According to SevenNet-l3i5 (machine-learned potential), WSe3O12 (space group R-3) has a bulk modulus of 106 GPa.
According to PBEsol, Sc5Co4Cu (space group P4/mmm) has a bulk modulus of 122 GPa.
At the PET-OMAD-S (machine-learned potential) level, KRhTe2 (space group P-3m1) shows a bulk modulus of 45 GPa.
According to PET-OMAD-S (machine-learned potential), Cu3Pd3Au6In4 (space group Fmmm) has a bulk modulus of 140 GPa.
At the PET-OMat-S (machine-learned potential) level, Ta4MnNb5Ni2 (space group C2/m) shows a bulk modulus of 185 GPa.
At the PBEsol level, germanium diselenide (GeSe2) (space group Fdd2) shows a bulk modulus of 19 GPa.
At the MACE-MPA-0 (machine-learned potential) level, V2PdAg (space group C2/m) shows a bulk modulus of 148 GPa.
At the SevenNet-l3i5 (machine-learned potential) level, Ca3Ir4Sn4 (space group I-43m) shows a bulk modulus of 95 GPa.
According to EAM (force field), Co4Pt5Cu (space group P4/mmm) has a bulk modulus of 227 GPa.
According to PBEsol, Ru2Co3 (space group Immm) has a bulk modulus of 256 GPa.
According to BEEF-vdW, CsRbPdSe2 (space group C2/m) has a bulk modulus of 24 GPa.
At the HSE06+D3(BJ) level, ordered Hf0.75Ti0.25Se1.25Te0.75 (space group P3m1) shows a bulk modulus of 40 GPa.
At the SevenNet-0 (machine-learned potential) level, Sr4ZnIn (space group P4/mmm) shows a bulk modulus of 16 GPa.
At the PET-OMAD-S (machine-learned potential) level, Ga2Al3As3Sb2 (space group Imm2) shows a bulk modulus of 58 GPa.
At the HSE06 level, Ca5AuZn4 (space group P4/mmm) shows a bulk modulus of 35 GPa.
According to HSE06, Sc2AlN (space group P63/mmc) has a bulk modulus of 116 GPa.
According to MACE-MPA-0 (machine-learned potential), Ni3PdCu (space group Cmcm) has a bulk modulus of 173 GPa.
According to PBEsol, YZr5N6 (space group C2/m) has a bulk modulus of 252 GPa.
At the SevenNet-l3i5 (machine-learned potential) level, Fe5Sb4 (space group I4/m) (remark: doubtful: it relaxed to a cell whose proportions differ from the given one's by over 8%) shows a bulk modulus of 63 GPa.
At the MEAM (force field) level, MnFe3Co2 (space group Cmmm) shows a bulk modulus of 192 GPa.
According to MACE-MPA-0 (machine-learned potential), Ti4AgAu5 (space group Cmmm) has a bulk modulus of 142 GPa.
At the SevenNet-l3i5 (machine-learned potential) level, Ti3MnFe2 (space group P4/mmm) shows a bulk modulus of 218 GPa.
At the PBEsol level, HfNbTi3C5 (space group I4mm) shows a bulk modulus of 271 GPa.
According to PBEsol, VCr4Al (space group P4/mmm) has a bulk modulus of 186 GPa.